DFT results

1. In2Sn2O5 (P2/c, no. 13): r2SCAN+rVV10 crystallographic density D_x 6.18 g/cm³, formation energy with respect to competing phases 69 meV/atom, cohesive energy E_c 4.58 eV/atom